crystal, symmetry, case, functional, WF [eV]
theta-Al2Cu, I4/mcm, "(101) surface, 5.6 Å film", GGA-PBEsol, 4.48